Within r2SCAN meta-GGA, monoclinic Ag$_{5}$Li$_{3}$P$_{8}$Si$_{4}$ (P2, monoclinic) is found to have an E$_{form}$ of -0.30 eV per atom. rhombohedral Ag$_{3}$LiMg$_{3}$Pt (R$\bar{3}$m, rhombohedral) was studied in r2SCAN+rVV10, where its net magnetic moment μ equals 0.00 μ_B/atom. rhombohedral IrO$_{3}$Sc (R3c, rhombohedral) was studied in r2SCAN meta-GGA, where its density equals 8.42 g/cm3 and its cohesive energy (E$_{coh}$) equals 6.14 eV per atom. Hf4InGaC2 (R3m) was studied in the bands' velocities (r2SCAN, with PBEsol's spin-orbit correction), where its Drude plasma frequency from r2SCAN, SOC-corrected where applicable equals 3.24 eV. Within r2SCAN meta-GGA, CrPd (Cmcm) is found to have a bulk modulus K of 138 GPa. Within r2SCAN meta-GGA, chalcopyrite ZnSiP2 (I-42d) is found to have an aa component of the lattice thermal conductivity tensor at 300 K (BTE with r2SCAN force constants) of 27.56 W/m-K, a κ$_{L}$ along b at 300 K (r2SCAN, phonon BTE) of 27.56 W/m-K, a r2SCAN BTE lattice thermal conductivity along c at 300 K of 27.88 W/m-K, a phonon MFP at 50% of cumulative κ$_{L}$ at 300 K from the Boltzmann transport equation with r2SCAN of 513.3 nm, an isotropic average of the lattice thermal conductivity tensor at 300 K without isotopic disorder (phonon Boltzmann equation, r2SCAN meta-GGA) of 28.63 W/m-K and a r2SCAN BTE 4ph share of heat-carrying phonon scattering at T = 300 K of 6.0 %. monoclinic MoO$_{6}$Sr$_{3}$ (P2$_{1}$/c, monoclinic) was studied in HSE06 hybrid DFT, where its theoretical direct gap E$_{g}$^dir equals 3.72 eV. Within r2SCAN+rVV10, cubic InOs$_{2}$Ta (Fm$\bar{3}$m, cubic) is found to have an E$_{form}$ of -0.15 eV per atom. ZnFeO2 (Pmc21) was studied in r2SCAN+U, where its highest magnetic moment on any atom equals 3.30 μB, its net magnetization equals 0.00 T and its energy by which FM order is favored over the best competing order equals -65 meV per magnetic atom. Within HSE06 hybrid DFT, chalcopyrite CuGaTe2 (I-42d) is found to have an E$_{form}$ of -0.43 eV per atom. In the lab, CuGaTe2 (I-42d) shows a formation enthalpy of -168.2 kJ/mol. The (01$\bar{1}$8) facet of rhombohedral BiSe$_{2}$Si (R$\bar{3}$m, rhombohedral) was studied in r2SCAN+rVV10, where its specific surface energy equals 0.32 J m-2. Within HSE06 hybrid DFT, cubic As$_{3}$BiO$_{6}$ (P2$_{1}$3, cubic) is found to have a net magnetic moment μ of 0.00 μ_B/atom. Within r2SCAN meta-GGA, the (21$\bar{3}$0) facet of hexagonal BaPd$_{5}$ (P6/mmm, hexagonal) is found to have a specific surface energy of 1.28 J m-2. Within r2SCAN meta-GGA, rhombohedral CaO$_{6}$SrTi$_{2}$ (R3, rhombohedral) is found to have an E$_{form}$ of -3.44 eV per atom. Within r2SCAN+rVV10, monoclinic O$_{6}$STi$_{2}$Tl$_{6}$ (C2/m, monoclinic) is found to have an elastic shear modulus of 11 GPa and an elastic modulus of 27 GPa. Within r2SCAN meta-GGA, Li7MgCu4Si4 (P-43m) is found to have a net magnetic moment μ of 0.00 μ_B/atom. The (103) facet of orthorhombic HfMoNb$_{4}$ (Pmma, orthorhombic) was studied in r2SCAN meta-GGA, where its vacuum work function equals 3.73 eV. Within r2SCAN meta-GGA, the (001) facet of tetragonal Ag$_{2}$CuS$_{4}$Ta (P$\bar{4}$2m, tetragonal) is found to have a specific surface energy of 0.43 J m-2. BaCdSiS4 (Ama2) was studied in r2SCAN+rVV10, where its lowest optical phonon frequency at Γ equals 40 cm⁻¹, its max. Gamma-point phonon frequency (incl. LO/TO splitting) equals 574 cm⁻¹ and its mean polar phonon frequency equals 131 cm⁻¹. Within r2SCAN+rVV10, the (110) facet of orthorhombic NbRbSe$_{3}$ (P2$_{1}$2$_{1}$2$_{1}$, orthorhombic) (another cut) is found to have a specific surface energy of 0.41 J m-2. rhombohedral Al$_{2}$Rh$_{2}$Ru$_{2}$TiZr (R3m, rhombohedral) was studied in HSE06 hybrid DFT, where its theoretical VBM–CBM gap equals 0.34 eV. LiAlC (Pnma) (carriers: electrons) was studied in a thermal average over PBEsol's bands (fitted to HSE06's), where its electron conductivity effective mass (HSE06) equals 0.320 m_e. orthorhombic Be$_{3}$Se$_{2}$Te (Imm2, orthorhombic) was studied in r2SCAN+rVV10, where its density equals 4.61 g/cm3, its ΔE vs. competing phases equals 29 meV/atom and its cohesive energy (E$_{coh}$) equals 4.01 eV per atom. IrSiS (P21/c) (temperature: 300) was studied in HSE06 hybrid DFT, where its lattice thermal conductivity along the most conductive direction at 300 K from the Boltzmann transport equation with HSE06 equals 41.64 W/m-K, its isotropic average of κ$_{l}$ at 300 K in the absence of isotopic disorder (HSE06 Boltzmann transport calculation) equals 38.69 W/m-K, its fraction of the scattering of heat-carrying phonons arising from four-phonon (4ph) processes in an HSE06 Boltzmann transport calculation at 300 K equals 2.0 %, its phonon mean free path at 50% cumulative lattice thermal conductivity at 300 K (BTE, HSE06) equals 237.5 nm, its lattice contribution to the a-axis thermal conductivity at 300 K (HSE06 + BTE) equals 33.91 W/m-K and its phononic thermal conductivity κ$_{ph}$ parallel to the crystallographic b axis at 300 K from the BTE at the HSE06 level equals 41.64 W/m-K. Within r2SCAN+rVV10, from the optical spectrum, IrPdPt (P-3m1) is found to have a plasma frequency of the conduction electrons of 7.05 eV. orthorhombic trifluorosulfonium tetrafluoroborate ((SF$_{3}$)(BF$_{4}$)) (P2$_{1}$2$_{1}$2$_{1}$, orthorhombic) (element: S) was studied in BSE on r2SCAN, where its redshift of the first sulfur K-edge peak from the conduction band onset by the Bethe-Salpeter equation equals 7.8 eV and its sulfur K-edge XANES linear dichroic signal equals 0.89 Mb. The (10$\bar{1}$2) facet of trigonal Bi$_{2}$CaMg$_{2}$ (P$\bar{3}$m1, trigonal) was studied in r2SCAN meta-GGA, where its specific surface energy equals 0.55 J m-2. The (2$\bar{1}$$\bar{1}$3) facet of rhombohedral BrMo$_{3}$S$_{3}$ (R$\bar{3}$, rhombohedral) was studied in r2SCAN+rVV10, where its specific surface energy equals 0.65 J m-2. Within a learned potential, harmonic, on a structure that the potential relaxed and DFT didn't, tetragonal Fe$_{2}$GdKO$_{12}$Ti$_{4}$ (P4$_{2}$mc, tetragonal) is found to have a lowest Γ-point optical phonon frequency from a machine-learned potential (negative if imaginary) of 83 cm⁻¹, a MLIP highest zone-center phonon frequency without the non-analytical correction of 806 cm⁻¹, a lowest vibrational wavenumber among modes that double the unit cell (machine-learned force field, negative when imaginary) of 70 cm⁻¹, a frequency of the most unstable phonon mode with a machine-learned interatomic potential (negative, or 0 if all modes are stable) of 0 cm⁻¹, a maximum phonon frequency (machine-learning potential) of 826 cm⁻¹ and a MLIP-predicted mean phonon wavenumber of 352 cm⁻¹. orthorhombic C$_{2}$Mo$_{2}$N$_{4}$NbTa$_{3}$ (Amm2, orthorhombic) was studied in r2SCAN meta-GGA, where its elastic shear modulus equals 244 GPa and its elastic modulus equals 596 GPa. rhombohedral Ca$_{2}$Cu$_{3}$Zn$_{14}$ (R$\bar{3}$m, rhombohedral) (spin-orbit: if heavy) was studied in phonons alone in r2SCAN, at 300 K, where its phonon-limited electrical resistivity at 300 K equals 16.26 μΩ-cm and its r2SCAN electron mean free path at 300 K, including any spin-orbit correction equals 10.1 nm. Within r2SCAN meta-GGA, the (10-12) surface of YVB4 (P6/mmm) is found to have a specific surface energy of 2.30 J m-2.